Calculated properties

According to PBEsol ΔSCF on r2SCAN+rVV10 geometries, a surface Zn atom (bonded to 3 O, and to F of the adsorbate; level with the adsorbate-free surface's top heavy atom; Zn-O 1.93 to 2.08 Å, Zn-adsorbate F 1.94 Å) beside reacted HF (split into F (on Zn) and H (on O)) on ZnO(10-10) (wurtzite, clean surface) (at a coverage of 0.75/nm²) (remark: its lab check passed, but had no case like this; its calibration, in a metal, may not carry over; other products may be lower) has a Zn 2p3/2 core-level binding energy (CLBE, from the surface's pre-adsorption vacuum level, aligned to one measured peak) of 1026.76 eV.